Simulation summary

formula; space group; method; remark; lowest optical phonon at the zone centre (negative if imaginary) [cm⁻¹]
Co4Si5; I4/mmm; SevenNet-0 (machine-learned potential); -; 79.57
monoclinic NaHgTe; C2/m, #12; PET-MAD-S 1.6 (machine-learned potential); doubtful: it relaxed to a cell whose proportions differ from the given one's by over 8%; 34.35
rhombohedral Hf3Co8Cu; R3m, #160; MACE-MPA-0 (machine-learned potential); -; 63.30
cubic La6C2InSb; Fm-3m, #225; MACE-MPA-0 (machine-learned potential); -; -90.98
tetragonal Mn2IrRu2PtAl2; P-4m2, #115; DFT-PBEsol; -; 98.71
NaLaIn2Cl6; R3; DFT-PBEsol; -; 43.71
rhombohedral Ti3Te2Se; R32, #155; PET-OMat-S (machine-learned potential); -; 112.6
tetragonal PtPdCd4; P4/mmm, #123; PET-OMat-S (machine-learned potential); -; 48.64
hexagonal GdScO3; P6_3/mmc, #194; MACE-MPA-0 (machine-learned potential); -; 68.21
Ba4PI5; Immm; PET-OMAD-S (machine-learned potential); -; 12.05
PtCoGeSi; P4mm; DFT-PBEsol; -; 130.9
tetragonal Pu2Pt2Ga; P4/mbm, #127; PET-OMat-S (machine-learned potential); not the ground state; 35.76
TiMoSi2C4; P3m1; PET-OMat-S (machine-learned potential); -; 42.22
orthorhombic ZrSiC2; Pmm2, #25; rev-vdW-DF2; -; 165.3
rhombohedral VNb2Mo4; R3m, #160; PET-OMAD-S (machine-learned potential); -; 27.89
tetragonal SnTiO3; I4/m, #87; SevenNet-0 (machine-learned potential); -; 14.33